{"compound": "a-SiO2 slab with 4.1 surface OH per nm²", "system": "reaction O-H* + LaCp3 → O-La(C5H5)2* + CpH (LaCp3 = tris(cyclopentadienyl)lanthanum), 1.45 nm² surface unit cell, gas-phase pressure of 10 Pa", "method": "transition-state theory on r2SCAN+rVV10", "remark": "this method missed its lab check on sticking probabilities; one patch of a glass that a learned potential made; the slab has a lower form", "log10(r_net / s⁻¹) per site at 150 °C, competing reactions neglected": 4.1, "log10(r_net / s⁻¹) per site at 250 °C, competing reactions neglected": 4.1, "log10(r_net / s⁻¹) per site at 350 °C, competing reactions neglected": 4.1, "log10(r_net / s⁻¹) per site at 450 °C, competing reactions neglected": 4.0}